When a two-dimensional crystal of ordered Ge0.5Sn0.5S0.5Se1.5 is calculated with HSEsol (remark: doubtful), the electron affinity (EA) is 5.40 eV.

When a two-dimensional crystal of GST124 is calculated with LDA (remark: doubtful), the electron affinity (EA) is 5.03 eV.

When a two-dimensional crystal of GeSc2Se4 (biaxially strained in plane by +1.5%) is calculated with rev-vdW-DF2 (remark: doubtful), the electron affinity (EA) is 5.15 eV.

When a two-dimensional crystal of silicon phosphide (biaxially strained in plane by +2%) is calculated with r2SCAN, the electron affinity (EA) is 4.05 eV.

We ran HSE06 on a sheet of TiSSe and found that its electron affinity (EA) is 5.51 eV.

We ran PBEsol on a two-dimensional crystal of magnesium oxide and found that its electron affinity (EA) is 1.99 eV.

We ran PBE on a two-dimensional crystal of ZrSnS2Se2 (biaxially strained in plane by +1%) and found that its electron affinity (EA) is 6.19 eV.

We ran r2SCAN on a two-dimensional crystal of CaH2O2 (biaxially strained in plane by -1.5%) and found that its electron affinity (EA) is 0.73 eV.

We ran vdW-DF on a two-dimensional crystal of SnBiInTe4 (remark: doubtful) and found that its electron affinity (EA) is 4.54 eV.

When a two-dimensional crystal of ordered Sn0.5Ge0.5Se1.25S0.75 is calculated with PBE (remark: doubtful), the electron affinity (EA) is 5.39 eV.

When a two-dimensional crystal of BiSbSe3 (biaxially strained in plane by +2.4%) is calculated with PBEsol, the electron affinity (EA) is 5.37 eV.

We ran HSE06 on a two-dimensional crystal of ordered AlSe0.5S0.5 (biaxially strained in plane by -0.75%) (remark: doubtful) and found that its electron affinity (EA) is 3.84 eV.

When a two-dimensional crystal of TaRhS4 is calculated with PBE, the electron affinity (EA) is 5.46 eV.

When a two-dimensional crystal of ScGe2SbS5 is calculated with r2SCAN (remark: doubtful), the electron affinity (EA) is 5.60 eV.

When a two-dimensional crystal of BiSbI6 (biaxially strained in plane by +1.6%) is calculated with PBEsol, the electron affinity (EA) is 4.00 eV.

When a two-dimensional crystal of ordered W0.5Mo0.5SSe (biaxially strained in plane by +2.25%) is calculated with r2SCAN, the electron affinity (EA) is 4.41 eV.

When a two-dimensional crystal of SnMgO2 (εxx = +3%, other strain components zero, x ∥ shortest lattice vector) is calculated with PBE+D3 (remark: doubtful), the electron affinity (EA) is 1.04 eV.

When a two-dimensional crystal of BiSbTe3 is calculated with LDA, the electron affinity (EA) is 4.58 eV.

We ran r2SCAN on a two-dimensional crystal of CIPSe (εxx = +2%, other strain components zero, x ∥ shortest lattice vector) and found that its electron affinity (EA) is 4.42 eV.

When a sheet of GeScSbTe4 is calculated with LDA (remark: doubtful), the electron affinity (EA) is 5.31 eV.

When a two-dimensional crystal of phosphorus is calculated with MS2, the electron affinity (EA) is 3.98 eV.

We ran HSE06@PBE on a sheet of GeS (on the lattice of SnS) and found that its electron affinity (EA) is 3.40 eV.

We ran PBEsol on a two-dimensional crystal of CuTe2Cl (biaxially strained in plane by +1.2%) and found that its electron affinity (EA) is 4.17 eV.

We ran LDA on a sheet of LiCuBr2 (+1% uniaxial strain in its plane, at right angles to a shortest lattice vector, other dimensions held) (remark: doubtful: the reference from which the result counts may be unsound) and found that its electron affinity (EA) is 3.21 eV.